## Zn_Ta substitutional defect in amorphous Cu50Ta50, sample mean, one value per site
r2SCAN results
remark: this method missed its lab check; a learned potential made the glass; only 2 sites gave a value; sites were chosen for an easy hop of the host's atom
E_a(vacancy hop) − E_a(Ta self-hop), from barrier difference minus vacancy binding: -0.15 eV